First-principles data

According to HSE06 hybrid DFT, Be2Cd3Se4Te (Imm2) has a theoretical density of 5.330 g/cm3, a mean nearest-neighbour distance of 2.491 angstrom, a cell length a of 4.043 angstrom, a unit-cell edge length b of 4.079 angstrom, a cell length c of 30.18 angstrom and an average nearest-neighbor distance at the 4-coordinate Be site of 2.363 angstrom.